DFT results

Ag4CdGe2S7 [Cc], Ni substituting for Ag (site 4 of 4), 1 in 8 / DFT-PBEsol / ΔE$_{sub}$: 0.30 eV
orthorhombic Cu$_{2}$GeSe$_{3}$ [Imm2], Te on the Se site (TeSe) (next to 2 Cu and 2 Ge), sublattice concentration 1/15 / PET-OMat-S (machine-learned potential) / ΔE$_{sub}$: 0.34 eV
Ba$_{3}$SeO$_{6}$ [R$\bar{3}$], Cs on the Ba site (CsBa) (6-fold site), sublattice concentration 1/9 / WC (remark: doubtful: it includes the strain energy of another functional's geometry) / ΔE$_{sub}$: 4.47 eV
In$_{5}$Ga$_{3}$TeSe$_{7}$ [P3m1], Al on the In site (AlIn) (site 5 of 5), sublattice concentration 1/15 / rVV10 / ΔE$_{sub}$: -0.57 eV
β-WP$_{2}$, Ge on the W site (GeW), sublattice concentration 1/12 / DFT-r2SCAN / ΔE$_{sub}$: 3.85 eV
MnO [R$\bar{3}$m], Ag on the Mn site (AgMn), biaxial ε$_{∥}$ = -3.6% on (0001), doping level 1/14 / DFT-PBEsol / ΔE$_{sub}$: 1.46 eV
LaTaN$_{2}$O [Fmm2], P on the N site (PN) (6-fold site), sublattice concentration 1/16 / DFT-PBEsol / ΔE$_{sub}$: 2.92 eV
LaYP2 [P4/mmm], Gd substituting for Y, 1 in 8 / MACE-MPA-0 (machine-learned potential) / ΔE$_{sub}$: 0.02 eV
BeHgZn2S4 [R3m], Cu substituting for Zn (site 2 of 2), 1 in 8 / DFT-PBEsol / ΔE$_{sub}$: 1.28 eV
SnHgCu2Te4 [I-42m], Ge_Hg, 1 in every 4 substituted / DFT-r2SCAN (remark: doubtful) / ΔE$_{sub}$: 0.89 eV
SrLaY$_{2}$Co [P2/m], Zr on the La site (ZrLa), sublattice concentration 1/6 / DFT-PBEsol / ΔE$_{sub}$: 0.53 eV
K2TeSe3 [P21/c], As substituting for Se (site 3 of 3), 1 in 12 / MACE-MPA-0 (machine-learned potential) / ΔE$_{sub}$: 0.59 eV
Ni$_{2}$AgAl$_{3}$ [P3m1], Cu on the Ni site (CuNi) (6-fold site), sublattice concentration 1/8 / PET-OMat-S (machine-learned potential) / ΔE$_{sub}$: 0.56 eV
Ba3ScZr2O9 [P-3m1], Ca substituting for Ba (site 2 of 2), 1 in 6 / MACE-MPA-0 (machine-learned potential) / ΔE$_{sub}$: 0.28 eV
h-BN [P63/mmc], Pb substituting for B, 1 in 24 / rVV10 / ΔE$_{sub}$: 7.93 eV
Hf$_{2}$ZrTiN$_{4}$ [P4/mmm], O on the N site (ON) (next to 4 Hf and 2 Zr), sublattice concentration 1/16 / MACE-MPA-0 (machine-learned potential) / ΔE$_{sub}$: -1.26 eV